Computed values

formula	case	functional	remark	result
clean monoclinic HfO2(-111) surface	surface Hf atom (bonded to 6 O, and to F of the adsorbate; 0.8 Å below the adsorbate-free surface's top heavy atom) beside the adsorbed product of the step MoF6 → MoF5* + F*, 0.76 nm⁻² coverage	HSE06 ΔSCF on r²SCAN+rVV10 geometries	its lab check passed, but had no case like this; the product may have lower forms; less sure for a transition metal in a compound	Hf 4f7/2 CLS relative to the substrate component 0.14 eV
OH-terminated α-cristobalite SiO2(101) bearing 4.9 single Si–OH groups per square nanometer	Hf atom (in CHCl2HfO2; bonded to 2 O and 2 Cl, and to 2 O of the surface) of the adsorbed product of the step O-HfCl3* + HCOOH → O-HfCl2(O2CH)* + HCl (earlier: HfCl4 binds at O-H and loses Cl as HCl), 0.61 nm⁻² coverage	PBEsol ΔSCF on r²SCAN+rVV10 geometries	not checked against measurements; the product may have lower forms; less sure for a transition metal in a compound	shift in Hf 4f7/2 core ionisation energy relative to hafnium attached to 4 Cl in HfCl4 gas -0.94 eV
clean TiN(100)	Hf atom (bonded to 4 Cl, and to N of the surface) of intact adsorbed HfCl4, 0.86 nm⁻² coverage	r²SCAN ΔSCF on r²SCAN+rVV10 geometries	not checked against measurements; less sure for a transition metal in a compound	ΔBE(Hf 4f7/2) vs. Hf bonded to 4 Cl in gas-phase HfCl4, after adding the work function Φ of the adsorbate-free surface -5.54 eV; initial-state Hf 4f7/2 binding energy shift (vs. Hf bound to 4 Cl in gaseous HfCl4, work function of the adsorbate-free surface added) -2.28 eV; relaxation contribution to the Hf 4f7/2 chemical shift relative to Hf bonded to 4 Cl in the free HfCl4 molecule, after addition of the adsorbate-free substrate's work function -3.26 eV
Mo(110) surface with a 1/2 ML (2×1) oxygen overlayer in threefold sites	Hf atom (bonded to 4 N, and to 2 O of the surface) of intact adsorbed Hf(NMe2)4, 0.89 nm⁻² coverage	PBEsol ΔSCF on r²SCAN+rVV10 geometries	not checked against measurements; partly dissociated, with a bond stretched by over 18%; at best metastable, as a reacted form is lower; less sure for a transition metal in a compound	core-level Hf 4f7/2 binding-energy shift (relative to Hf bonded to 4 N in gaseous Hf(NMe2)4, after adding the adsorbate-free surface's work function) 0.81 eV
Si3N4(0001) (β phase, NH2: 6.0 nm⁻², NH: 6.0 nm⁻²)	Hf atom (in C12H27HfO3; bonded to 3 O, and to 2 N of the surface) of the adsorbed product of the step N-H* + Hf(OtBu)4 → N-Hf(OtBu)3* + tBuOH, 0.67 nm⁻² coverage	PBEsol ΔSCF on r²SCAN+rVV10 geometries	not checked against measurements; the product may have lower forms; less sure for a transition metal in a compound	core-level Hf 4f7/2 binding-energy shift (relative to Hf bonded to 4 O in gaseous Hf(OtBu)4) -1.08 eV
hydroxylated α-Al2O3(0001) (15.3 bridging OH/nm²)	Hf atom (in C12H27HfO3; bonded to 3 O, and to 3 O of the surface) of the adsorbed product of the step O-H* + Hf(OtBu)4 → O-Hf(OtBu)3* + tBuOH, 0.73 nm⁻² coverage	r²SCAN ΔSCF on r²SCAN+rVV10 geometries	not checked against measurements; the product may have lower forms; less sure for a transition metal in a compound	core-level Hf 4f7/2 binding-energy shift (relative to Hf bonded to 4 O in gaseous Hf(OtBu)4) -1.15 eV; initial-state part of the Hf 4f7/2 shift (relative to Hf bonded to 4 O in gaseous Hf(OtBu)4) -0.38 eV; final-state (screening) part of the Hf 4f7/2 shift (relative to Hf bonded to 4 O in gaseous Hf(OtBu)4) -0.77 eV